Computed values

| formula | symmetry | system | functional | result |
|---|---|---|---|---|
| LiRhIn2 | Fm-3m, no. 225 | - | r2SCAN+rVV10 | density 8.46 g/cm³; energy above competing phases -26 meV/atom; cohesive energy 3.68 eV/atom; states at Fermi level 0.34 per eV per atom |
| Zn16S15Br | I-43m, no. 217 | - | r2SCAN | shear modulus 27 GPa; Young's modulus 72 GPa |
| ThMg2Si2 | P4/mmm, no. 123 | (001) facet | r2SCAN | surface energy 1.12 J/m² |
| Si31P | I-43m, no. 217 | - | r2SCAN | density 2.34 g/cm³; energy above competing phases 21 meV/atom; cohesive energy 4.62 eV/atom; states at Fermi level 0.16 per eV per atom |